Compound & Space group & Case & Theory & d_min(W–X) in bulk, X = any neighboring atom, charge state 0 [Å] & Lowdin charge of W, bulk defect in charge state 0 [e] & Hirshfeld moment on the W atom in the bulk crystal (q = 0) [μB] & Relaxation volume Ω_rel in the bulk for charge state 0 [Å³] \\
\hline
Si & Fd-3m & W on Si's site at the 90° Shockley partial, Burgers vector 1/6⟨112⟩, line along ⟨110⟩, glide plane (111), core structure: glide set, with the double-period reconstruction, one defect per 15.4 Å of line & r2SCAN meta-GGA & 2.44 & 0.45 & 1.46 & 6.2 \\